First-principles data

formula & space group & case & theory & remark & work function φ [eV] \\
\hline
BaCaPt$_{2}$Ga$_{2}$ & P$\bar{3}$m1 & (11$\bar{2}$0) facet, 8.8 Å thick film & vdW-DF & - & 2.55 \\
MgNi$_{2}$Al & Fm$\bar{3}$m & (110) facet, 4.1 Å thick film & BLYP & - & 3.45 \\
Ca$_{4}$Mg & I4/m & (110) facet, 20.3 Å thick film & PBEsol & - & 2.92 \\
Hf$_{3}$TaFe$_{4}$ & P4/mmm & (110) facet, 10.9 Å thick film & r2SCAN & - & 4.49 \\
MnAu$_{4}$Ag & P4/mmm & (101) facet, 12.5 Å thick film & PBEsol & not the ground state & 4.85 \\
Co$_{2}$Pd$_{2}$Ni$_{3}$ & Imm2 & (110) facet, 10.4 Å thick film & SOGGA & - & 5.03 \\
MnAu$_{3}$ & - & (0001) thin film, thickness ≈ 9 Å, Pt substituted for the outermost Au & r2SCAN & - & 5.12 \\
Fe$_{2}$Co$_{2}$Pd & - & (101) thin film, roughly 11 angstroms thick, using the ordered phase's crystallographic axes, outermost cobalt atoms replaced by platinum & PBEsol & doubtful: the cells may differ in a second way, such as a distortion that only some of them made, so their differences needn't come from the stated change & 4.90 \\